Simulation summary

Task: estimate the rSCAN result for a (101̄1)-oriented surface of calcium magnesium antimonide (CaMg₂Sb₂) (P3̄m1) (7.1 Å thick) (remark: doubtful: it includes the strain energy of another functional's geometry).
Answer: surface energy σ 0.76 J m-2

Task: estimate the DFT-PBEsol result for a (001)-oriented surface of strontium copper oxide (Sr₂CuO₄) (I4/mmm) (18.3 Å thick).
Answer: surface energy σ 0.58 J m-2

Task: estimate the DFT (LDA) result for a (112̄0)-oriented surface of silver copper bromide (AgCuBr₂) (P3m1) (4.2 Å thick) (remark: doubtful: it includes the strain energy of another functional's geometry).
Answer: surface energy σ 0.29 J m-2

Q: What does DFT-PBE give for a (100)-oriented surface of gallium aluminum phosphide (GaAl₂P₃) (I4̄m2) (7.7 Å thick)?
A: The surface energy σ is 0.84 J m-2.

Task: estimate the vdW-DF result for a (112̄0)-oriented surface of scandium indium oxide (ScInO₃) (R3c) (8.1 Å thick) (remark: doubtful: it includes the strain energy of another functional's geometry).
Answer: surface energy σ 1.37 J m-2

Task: estimate the EAM (force field) result for the (110) surface of TaMo (Pm-3m) (4.5 Å film).
Answer: surface energy σ 2.14 J m-2

Q: What does SevenNet-l3i5 (machine-learned potential) give for a (100)-oriented surface of ZrCuSiAs (P4/nmm) (5.5 Å thick)?
A: The surface energy σ is 1.46 J m-2.

Task: estimate the DFT-PBEsol result for a (001)-oriented surface of MoPt2-type VPt₂ (Immm) (12.6 Å thick).
Answer: surface energy σ 2.65 J m-2

Task: estimate the DFT-PBEsol result for a (100)-oriented surface of palladium selenide (PdSe₂) (Pa3̄) (12.6 Å thick).
Answer: surface energy σ 0.35 J m-2

Measurements on ZrO2 (tetragonal, P42/nmc) find a mean surface energy of 0.9 J/m² (powder, nanostructure, surface enthalpy, nanocrystalline, area from XRD crystallite size, oxide melt solution calorimetry).
Task: estimate the CHGNet 0.3.0 (machine-learned potential) result for a (100)-oriented surface of t-ZrO₂ (3.6 Å thick).
Answer: surface energy σ 0.66 J m-2

Task: estimate the SevenNet-0 (machine-learned potential) result for the (110) surface of B33 ZrNi (Cmcm) (9.3 Å film).
Answer: surface energy σ 1.99 J m-2

Task: estimate the DFT-PBEsol result for the (11-20) surface of Li5In4 (P-3m1) (7.1 Å film).
Answer: surface energy σ 0.69 J m-2